Simulation summary

- MgSnP14 (magnesium tin phosphide) (#62): r2SCAN meta-GGA electron effective mass along the b axis 0.51 m_0, electron effective mass along c 1.4 m_0, me*[100] 7.6 m_0